Simulation summary

Compound	Symmetry	Functional	Remark	Energy relative to the I41/a structure [meV/atom]
NbO₄Y	I4₁/amd, tetragonal	DFT-LDA	doubtful: it includes the strain energy of another functional's geometry	141.2